compound & case & functional & shortest S-N distance (center to ligand) [Å] & longest S-N distance (center to ligand) [Å] & N-S-N angle [degrees] \\
\hline
gaseous S(NEt2)2⁺ & doublet, cation of: bis(diethylamido)sulfur & ωB97X-D3(BJ) & 1.598 & 1.654 & 108 \\